formula  symmetry  case  functional  G-modulus [GPa]  Young's modulus E [GPa]
half-Heusler ScNiSb  F-43m  -  r2SCAN  74.3  183
AlBeB  F-43m, No. 216  -  r2SCAN  142.5  322
Al3BO6  P-1, No. 2  -  r2SCAN  133.8  333
KTl2CO3Cl  P6_3/mmc, No. 194  -  r2SCAN+rVV10  13  34
Zn2AuPtTb2  Pmc2_1, No. 26  -  PBE  25.9  71
La3Ni2Pd2Zn4  Immm  no spin  r2SCAN  16  45
Hf3Co7Be2  R-3m  -  PBE  86  222
Mo2MnN3  P6_3/mmc, No. 194  -  r2SCAN  139  358